DFT results

GeSiN$_{2}$O (Pc), F-on-O substitution ($\mathrm{F_{O}}$) (next to 1 Ge and 1 Si), 1 out of 8 | HSE06 | calculated widest gap in the density of states around E$_{F}$ 1.720 eV | calculated HOMO-LUMO energy gap ΔE$_{HL}$ 1.668 eV | cell spin magnetic moment 1 μB | largest local spin magnetic moment μ$_{spin}$ 0.184 μB
Sc$_{2}$S (P6$_{3}$mc), neutral N interstitial ($\mathrm{N_{i}}$), 24-atom supercell | PBEsol | electronic density of states near the Fermi level (within about 0.4 eV) 0.767 states/eV per atom
MgYPt$_{4}$Al$_{2}$ (R$\bar{3}$m) | PET-OMat-S (machine-learned potential) | volume per atom 17 A^3/atom
Mg3SnSTeSe2 (Cm) | PET-MAD-S 1.6 (machine-learned potential) | volume per atom 23 A^3/atom
TaMo2ReSe8 (Pmm2, no. 25) | r²SCAN+D3(BJ) | volume per atom 21 A^3/atom
MnB4, (010) film, about 11 Å thick, with Ga for the outermost B | PBEsol (remark: doubtful) | electronic density of states near the Fermi level (within about 0.2 eV) 0.324 states/eV per atom
WCo3Al2 (P4/mmm), (101) surface, 5.3 Å film | r2SCAN | workfunction 4.1 eV
Cs3La3Te5S (Cm) | PBEsol | harmonic average of the effective mass of holes over crystal directions 0.527 m_0 | CsLaS$_{2}$–CsLaTe$_{2}$ mixing energy (R$\bar{3}$m endmembers as reference) 11.04 meV/atom
BaSn$_{5}$Te$_{6}$ (C2/m), (010) face, slab thickness = 20.4 Å | r²SCAN+SOC | conduction band minimum below the vacuum level 4.4 eV
SnPt$_{3}$S$_{2}$Se$_{6}$ (Pm), nanosheet, 1L nanosheet | rVV10 | heat of formation -0.3 eV atom⁻¹
Zr2VPt (P4/mmm), neutral V vacancy, 32-atom cell, from the pure elements | SevenNet-l3i5 (machine-learned potential) | energy of formation 1.3 eV
Cs$_{2}$CaCl$_{2}$I$_{2}$ (I4/mmm), (100) face, slab thickness = 13.5 Å | GAM | VBM depth below vacuum 5.1 eV
MnPdTe (R3m), Mg-on-Mn substitution ($\mathrm{Mg_{Mn}}$), 1 out of 8 | HSE12s | cell spin magnetic moment 4.996 μB | largest local spin magnetic moment μ$_{spin}$ 4.628 μB
Ca$_{3}$PdAl$_{3}$Ge$_{2}$ (P$\bar{6}$2m), (10$\bar{1}$0) face, slab thickness = 18.0 Å | HSE06 | calculated band-gap energy 0.0 eV
TiPtO$_{4}$ (I4$_{1}$md) | BEEF-vdW (remark: doubtful: it includes the strain energy of another functional's geometry) | heat of formation -1.7 eV atom⁻¹
Ga$_{2}$SbS$_{4}$ (I4/m), (100) face, slab thickness = 7.2 Å | AM05 (remark: doubtful: it includes the strain energy of another functional's geometry) | surface energy σ 0.2 J/m2
L12 Ni3Ge (Pm-3m), Si substituting for Ge, 1 in 8 | LDA (remark: doubtful: it includes the strain energy of another functional's geometry) | substitutional energy -0.8 eV
CoGa$_{2}$ (Cmcm), (001) face, slab thickness = 17.2 Å | r2SCAN | nearest-neighbor distance averaged over all atoms 2.403 Å | separation of the film's two opposite outermost atomic planes 15.39 Å | separation of the closest pair of atoms 2.302 Å
CaAg$_{2}$ (Imma), Zr-on-Ca substitution ($\mathrm{Zr_{Ca}}$), 1 out of 8 | r2SCAN | electronic density of states near the Fermi level (within about 0.4 eV) 0.516 states/eV per atom
Sc$_{4}$RhCu$_{2}$Ga (R$\bar{3}$m) | PBEsol | lowest ω$_{opt}$(Γ) (< 0 if imaginary) 83.36 cm⁻¹
Ta$_{2}$WMo$_{6}$, thin film exposing the (100) face, roughly 12 angstroms thick, using the ordered phase's crystallographic axes, outermost molybdenum atoms replaced by niobium | PBEsol | electronic density of states near the Fermi level (within about 0.2 eV) 0.619 states/eV per atom
ThPo2Br2 (C2/m), Se substituting for Br, 1 in 12 | r2SCAN | substitutional energy 1.2 eV
Zr$_{3}$C$_{2}$ (R$\bar{3}$m), (11$\bar{2}$0) face, slab thickness = 9.9 Å | r2SCAN | nearest-neighbor distance averaged over all atoms 2.211 Å | separation of the film's two opposite outermost atomic planes 8.200 Å | separation of the closest pair of atoms 2.095 Å
Cu4In3Bi (Pmm2) | r2SCAN | heat of formation 0.0 eV atom⁻¹